DFT results

DFT (PBEsol) run on Fe (space group Im-3m), under uniaxial tension along [110], all other stress components relaxed (remark: past the first instability in PBEsol) finished: shortest Fe–Fe bond length at peak stress among bonds present in the unstrained crystal = 2.37 Å, max. Fe-Fe interatomic distance at max. stress (zero-strain neighbor list) = 3.29 Å